When HZO(11-1) in P-1 (against: InP) is calculated with band alignment (HSE06, as a correction to r²SCAN), the conduction-band discontinuity ΔEC with respect to InP (HSE06 hybrid functional) is 1.70 eV, the hole barrier height Φh from InP (HSE06) is 2.32 eV and the minimum carrier injection barrier from InP at the lowest-energy surface in HSE06 is 1.70 eV.